DD-RSH-CAM gives Re incorporated on the Cd sublattice (Re_Cd) in cadmium(II) telluride (CdTe) (substitution level 1/16) (remark: doubtful) a total spin moment per cell of 1 Bohr magnetons and a largest on-site spin moment of 0.022 Bohr magnetons. HSE12s gives Au incorporated on the Ti sublattice (Au_Ti) in 1T-titanium(IV) selenide (substitution level 1/9) a density of states within about 0.4 eV of the Fermi energy of 0.209 states/eV per atom. r²SCAN predicts that the (001) surface of TaRh2 (space group Pnma) (12.3 Å film) has a density of states within about 0.2 eV of the Fermi energy of 0.524 states/eV per atom. r2SCAN+rVV10 predicts that a LaCoAl(010) slab (space group P2_1/c, No. 14) (t_film = 8.8 Å) has a density of states within about 0.2 eV of the Fermi energy of 0.666 states/eV per atom. PBEsol gives a (0001)-oriented slab of V2Ru (≈13-Å-thick layer, film plane {111} in the underlying cubic frame, outermost V exchanged for Cr) a density of states within about 0.2 eV of the Fermi energy of 0.843 states/eV per atom. r²SCAN gives a Zr2Ni3CuGa2(11-20) slab (space group P3m1, No. 156) (t_film = 6.1 Å) a density of states within about 0.2 eV of the Fermi energy of 0.818 states/eV per atom. vdW-DF predicts that a MoSi2-type Au2Al(101) slab (t_film = 12.4 Å) (remark: doubtful: it includes the strain energy of another functional's geometry) has an E_surf of 0.97 J/m2. PBEsol predicts that BaCa3Sb2O (space group I4mm, No. 107) has a Debye temperature from elastic wave velocities of 264.8 K. PBEsol predicts that the (10-10) surface of MgZrSb2 (space group P-3m1) (14.1 Å film) has an E_surf of 0.86 J/m2. r²SCAN gives a Zr5Ni2(100) slab (space group C2/c, No. 15) (t_film = 7.6 Å) an electron work function of 2.91 eV. r²SCAN predicts that Sn incorporated on the In sublattice (Sn_In) in InAl5PAs5 (space group P3m1, No. 156) (substitution level 1/4) has a substitution energy E_sub of 1.41 eV. PBEsol gives the neutral Zn vacancy (V_Zn) in Hf5Zn (space group P4/mmm, No. 123) (Zn-rich limit, 24-atom supercell) a formation enthalpy of 1.62 eV. N12-SX predicts that a Rb2HgGeSe4(100) slab (space group I-4, No. 82) (t_film = 7.7 Å) has a calculated minimum direct band gap of 2.350 eV. rev-vdW-DF2 predicts that YPd2Ge2 (space group I4/mmm, No. 139) has a density of states within about 0.2 eV of the Fermi energy of 0.518 states/eV per atom. r²SCAN gives the (010) surface of Bi3AsS3 (space group P21/m) (10.3 Å film) an E_surf of 0.48 J/m2. LDA gives a V4Fe5Ga(110) slab (space group P4/mmm, No. 123) (t_film = 4.0 Å) (remark: doubtful) an electron work function of 4.61 eV. HSE06 gives Sr2Te3Se3 (space group Cm) a V/N of 29.1 A^3/atom. r²SCAN predicts that a WCr2(001) slab (space group I4/mmm, No. 139) (t_film = 8.8 Å) has a magnetic moment of 0.93 μB/atom. HSEsol predicts that CuCdGaS3 (space group Cm) has a calculated VBM–CBM gap of 1.54 eV. GAM gives a WMo2Ru3(11-20) slab (space group P-6m2, No. 187) (t_film = 6.9 Å) (remark: doubtful: it includes the strain energy of another functional's geometry) an E_surf of 3.17 J/m2. HISS predicts that the (100) surface of Na4GaI5 (space group C2/m) (13.1 Å film) has a calculated VBM–CBM gap of 3.84 eV. PBEsol predicts that the neutral Ge vacancy (V_Ge) (next to 6 Co and 3 Mn) in MnCoGe (space group P31m, No. 157) (27-atom cell, μi = μi(pure element)) has a formation enthalpy of 2.28 eV. r2SCAN+D3(BJ) gives the neutral Cd vacancy (V_Cd) (site 4 of 4) in ordered Mg0.25Cd0.5Zn0.25O (space group Cm, No. 8) (calculated in a cell of 32 atoms) a total spin moment per cell of 2 Bohr magnetons and a largest on-site spin moment of 0.424 Bohr magnetons. PBEsol gives a neutral Pt-on-Mg antisite in MgHfPt2Bi2 (space group Fdd2) (24-atom cell, from the pure elements) a formation enthalpy of 2.49 eV. PBEsol predicts that Fe incorporated on the Nb sublattice (Fe_Nb) in D022 niobium trialuminide (substitution level 1/9) has a density of states within about 0.4 eV of the Fermi energy of 0.219 states/eV per atom, a DOS spin polarization near EF of -9.12 %, a total spin moment per cell of 1.991 Bohr magnetons and a largest on-site spin moment of 1.855 Bohr magnetons. HSE06 predicts that a Zr2Co2Sn(100) slab (space group P4/mbm, No. 127) (t_film = 3.5 Å) has an electron work function of 3.43 eV. SOGGA predicts that the (111) surface of Ni2As (space group Fm-3m) (6.2 Å film) has an E_surf of 0.66 J/m2. MS0 gives Sr incorporated on the Pb sublattice (Sr_Pb) in β-plumbic oxide (space group P4_2/mnm, No. 136) (substitution level 1/8) a total spin moment per cell of 2.074 Bohr magnetons and a largest on-site spin moment of 0.467 Bohr magnetons. r²SCAN predicts that a (10-10)-oriented slab of ScAuSn (around 8 Å in thickness, indices relative to the ordered structure's axes) has an electron work function of 4.57 eV. HSEsol predicts that ScCu3Ga2 (space group P6_3/mmc, No. 194) has a density of states within about 0.4 eV of the Fermi energy of 0.292 states/eV per atom. PBEsol gives AuAsO4 (space group I-4, No. 82) a me* of 1.89 mₑ. MACE-MPA-0 (machine-learned potential) gives a Mn2FeGa(110) slab (space group F-43m, No. 216) (t_film = 8.0 Å) an E_surf of 1.86 J/m2.